crystal  space group  system  method  remark  result
alpha-quartz SiO2  P3221  Sb on Si's site, in its lowest form at each charge  r2SCAN  not checked against measurements  transition level above valence band (0/-1) 3.31 eV; pressure coefficient of the transition level's height above the valence band (0/-1) 87 meV/GPa; pressure coefficient of the transition level's depth below the conduction band (0/-1) 6 meV/GPa
h-boron nitride  -  vanadium dopant on a boron site  HSE06  less sure for a partly filled d or f shell; the host's gap may be too narrow; this method missed its lab check  transition level above valence band (+1/0) 2.02 eV; transition level below conduction band (+1/0) 3.49 eV; transition level above valence band (0/-1) 4.59 eV; transition level below conduction band (0/-1) 0.92 eV
an extra Cu atom in amorphous SiOCN with 11% H  -  mean over cells' lowest sites  PBEsol on r2SCAN geometries  not checked against measurements; the glass is a bond-switching model; inside a band  transition level above valence band (+2/+1) -0.69 eV
Cu_Se point defect in suspended monolayer 2H-MoSe<sub>2</sub>  -  -  rev-vdW-DF2  such values missed their lab check  transition level above valence band (+1/0) 0.38 eV; transition level below conduction band (+1/0) 1.11 eV; transition level relative to the vacuum level (+1/0) -5.15 eV; transition level above valence band (0/-1) 1.26 eV; transition level below conduction band (0/-1) 0.24 eV; transition level relative to the vacuum level (0/-1) -4.28 eV
cadmoselite (cadmium selenide)  -  Ti<sub>i</sub>  r2SCAN+rVV10 with HSE06 band edges  a lower state may be missing; spin-orbit coupling matters here, and is left out; less sure for a partly filled d or f shell; an unsure finite-size correction  transition level above valence band (+3/+2) 0.31 eV; transition level below conduction band (+3/+2) 1.27 eV
B-Ta2O5  C2/c  Rh on Ta's site  DD-RSH-CAM  less sure for a partly filled d or f shell; a charge may not be stable; the carriers may be the host's own  transition level above valence band (+3/+2) 1.32 eV; transition level below conduction band (+3/+2) 4.34 eV
wurtzite indium nitride  -  H<sub>N</sub>  DD-RSH-CAM + a hydrogenic model with r2SCAN's band mass  an unsure finite-size correction; this method missed its lab check  transition level above valence band (+2/+1) 0.66 eV; transition level below conduction band (+2/+1) 0.02 eV; transition level above valence band (+1/0) 0.68 eV; transition level below conduction band (+1/0) 0.00 eV
CdI2-type hafnium disulfide  -  B<sub>i</sub>  DD-RSH-CAM + a hydrogenic model with r2SCAN's band mass  a lower state may be missing; this method missed its lab check  transition level above valence band (+2/+1) 1.95 eV; transition level below conduction band (+2/+1) 0.10 eV; transition level above valence band (+1/0) 2.02 eV; transition level below conduction band (+1/0) 0.02 eV
3C-silicon carbide  F-43m  C<sub>i</sub>, most favourable atomic arrangement for each defect charge  HSE06  the spin is unsure; not checked against measurements  transition level above valence band (+1/0) 1.73 eV; pressure coefficient of the transition level's height above the valence band (+1/0) 8 meV/GPa; pressure coefficient of the transition level's depth below the conduction band (+1/0) -10 meV/GPa
cubic Sc2O3  Ia-3  Mo on Sc's site, on the 8a site with 6 O neighbours at a mean 2.12 Å  G0W0@r2SCAN + r2SCAN relaxation energies  less sure for a partly filled d or f shell; the host's gap may be too narrow; not converged with the cell's size; not checked against measurements  transition level above valence band (+3/+2) 1.98 eV
free-standing ML TiS<sub>3</sub> with Ti incorporated on an interior S lattice site  -  -  r2SCAN+rVV10  a shallow level, mostly set by the cell's size; depends on the cell's size; the same atoms are lower as another defect; such values missed their lab check  transition level above valence band (+1/0) 0.25 eV; transition level below conduction band (+1/0) 0.27 eV; transition level relative to the vacuum level (+1/0) -5.33 eV
Br substitutional at the S site of freestanding single-layer 1T-PtS<sub>2</sub>  -  -  r2SCAN+rVV10 + SOC  such values missed their lab check  transition level above valence band (+1/0) 0.97 eV; transition level below conduction band (+1/0) 1.05 eV; transition level relative to the vacuum level (+1/0) -5.63 eV; transition level above valence band (0/-1) 1.99 eV; transition level below conduction band (0/-1) 0.03 eV; transition level relative to the vacuum level (0/-1) -4.61 eV
beta-silicon nitride  -  O<sub>i</sub>, N↑ − N↓ equivalent to 0 μB at q = 0 and 1 μB at q = -1  DD-r2SCAN  one charge is never the lowest (negative U)  transition level above valence band (0/-1) 2.91 eV; transition level below conduction band (0/-1) 4.04 eV
arsenic triselenide (As<sub>2</sub>Se<sub>3</sub>)  C2/m  Al<sub>i</sub>  HSE06  a lower state may be missing; a charge may not be stable; this method missed its lab check  transition level above valence band (+3/+1) 0.22 eV; transition level below conduction band (+3/+1) 0.80 eV
ordered Ga<sub>0.125</sub>Al<sub>0.875</sub>N  Cm  Ti<sub>i</sub>, ordered phase of the alloy  DD-RSH-CAM  a lower state may be missing; less sure for a partly filled d or f shell; this method missed its lab check  transition level above valence band (+4/+3) 1.24 eV; transition level below conduction band (+4/+3) 4.75 eV; transition level above valence band (+3/+2) 2.53 eV; transition level below conduction band (+3/+2) 3.45 eV; transition level above valence band (+2/+1) 4.55 eV; transition level below conduction band (+2/+1) 1.44 eV
alpha-alumina  -  Hf<sub>Al</sub>  HSE06  spin-orbit coupling matters here, and is left out; less sure for a partly filled d or f shell; a charge may not be stable; the host's gap may be too narrow; this method missed its lab check  transition level above valence band (-1/-3) 7.93 eV; transition level below conduction band (-1/-3) 0.18 eV
zircon (ZrSiO<sub>4</sub>)  -  V<sub>O</sub>, most favourable atomic arrangement for each defect charge  HSE06  not checked against measurements  transition level above valence band (+2/0) 3.37 eV; pressure coefficient of the transition level's height above the valence band (+2/0) -17 meV/GPa; pressure coefficient of the transition level's depth below the conduction band (+2/0) 45 meV/GPa
FeSi-type ruthenium monosilicide  P2<sub>1</sub>3  Sn<sub>Si</sub>  DD-RSH-CAM  an unsure finite-size correction; spin-orbit coupling matters here, and is left out; may be too deep; a less sure level; this method missed its lab check  transition level above valence band (0/-1) 0.31 eV; transition level below conduction band (0/-1) 0.16 eV
C  Fd-3m  H on C's site  DD-RSH-CAM  this method missed its lab check  transition level above valence band (+1/0) 0.74 eV; transition level below conduction band (+1/0) 4.82 eV; transition level above valence band (0/-1) 2.56 eV; transition level below conduction band (0/-1) 3.00 eV; transition level above valence band (-1/-2) 4.66 eV; transition level below conduction band (-1/-2) 0.90 eV
Bi_W point defect in suspended monolayer 2H-WSe<sub>2</sub>  -  -  r2SCAN+rVV10 + SOC  such values missed their lab check  transition level above valence band (-1/-2) 1.72 eV; transition level below conduction band (-1/-2) -0.30 eV; transition level relative to the vacuum level (-1/-2) -3.37 eV
N on As's site in free-standing monolayer arsenene (buckled honeycomb)  -  -  dielectric-dependent range-separated hybrid r2SCAN  a charge is only barely stable; such values missed their lab check  transition level above valence band (+1/0) 0.06 eV; transition level below conduction band (+1/0) 3.02 eV; transition level relative to the vacuum level (+1/0) -6.23 eV
α-gallium oxide  -  Ag<sub>Ga</sub>  G0W0@r2SCAN + r2SCAN relaxation energies  less sure for a partly filled d or f shell; the host's gap may be too narrow; not converged with the cell's size; not checked against measurements  transition level above valence band (+2/+1) 1.14 eV; transition level above valence band (-1/-2) 3.34 eV
rocksalt magnesium oxide  -  N<sub>O</sub>, most favourable atomic arrangement for each defect charge  DD-r2SCAN  not checked against measurements  transition level above valence band (0/-1) 3.73 eV; pressure coefficient of the transition level's height above the valence band (0/-1) 11 meV/GPa; pressure coefficient of the transition level's depth below the conduction band (0/-1) 53 meV/GPa
ordered InAs<sub>0.25</sub>P<sub>0.75</sub>  P-43m  Sn<sub>P</sub>, ordered phase of the alloy  HSE06  not checked against measurements  transition level above valence band (+1/0) 0.19 eV; transition level below conduction band (+1/0) 0.95 eV; transition level above valence band (0/-1) 0.47 eV; transition level below conduction band (0/-1) 0.67 eV